According to r²SCAN+SOC, holes in Y2Te4O11 [C2/c] has a Seebeck coefficient at 300 K (doping 1e+21 per cm³) of 87 μV/K.
At the r²SCAN+SOC level, MnZn₆ [R-3m, #166] shows a magnetic anisotropy constant of -0.043 MJ/m³ and a magnetic anisotropy energy of -0.028 meV per magnetic atom.
According to r²SCAN, the 197Au Mössbauer effect in AuHfNbTi [P4mm, #99] has a quadrupole splitting (Au) of -3.00 mm/s, a field gradient Vzz (Au) of -28.3 ×10²¹ V/m² and a field gradient's asymmetry (Au) of 0.00.
According to r²SCAN+rVV10, F₄H₂K [P-1, #2] has a net moment of 0.00 μB/atom.
At the r²SCAN+SOC level, CoZn₂Zr [Cmcm, #63] shows a magnetic anisotropy constant of 0.54 MJ/m³ and a magnetic anisotropy energy of 0.21 meV per magnetic atom.
According to r²SCAN, Pt₂Y₃ [P4/mbm, #127] has a field gradient Vzz (Pt) of -14.8 ×10²¹ V/m² and a field gradient's asymmetry (Pt) of 0.55.
At the r²SCAN level, Au₂BaNi₃ [P6/mmm, #191] shows a field gradient Vzz (Ni) of -2.54 ×10²¹ V/m² and a field gradient's asymmetry (Ni) of 0.21.
At the r²SCAN+rVV10 level, AgBa₆N₃ [P-1, #2] shows a net moment of 0.00 μB/atom.